| crystal | space group | system | theory | remark | result | lab value |
|---|---|---|---|---|---|---|
| Cu(110) surface | - | 18.9 Å film | PBEsol | - | density of states within about 0.2 eV of the Fermi level 0.294 states/eV per atom | - |
| CaZnC2O6 | R-3 | - | r2SCAN | - | highest zone-centre vibration of the computed cell 1426 cm⁻¹; energy of mixing from CaCO3 and ZnCO3 in the R-3c structure 0.544 meV/atom | - |
| CdI2-type NiTe$_{2}$(10-10) surface | - | 13.3 Å film | PET-OMat-S (machine-learned potential) | - | surface energy 0.42 J/m² | - |
| wurtzite CdS | P63mc | (11-20) surface, 4.2 Å film | PBE | - | calculated band gap 2.35 eV | bulk CdS (greenockite, P63mc): band gap = 2.4 eV |
| FeAsS(001) surface | #14 | 10.5 Å film | LDA | doubtful | surface energy 1.49 J/m² | - |
| CaCd$_{2}$P$_{2}$(11-20) surface | #164 | 8.6 Å film | PBE | - | surface energy 0.71 J/m² | - |
| InGaAlP$_{3}$(11-20) surface | #156 | 8.0 Å film | PBE | - | ionization potential 5.47 eV | - |
| OsRuB$_{4}$ | #25 | - | vdW-DF | doubtful: it includes the strain energy of another functional's geometry | energy of formation -0.20 eV per atom | - |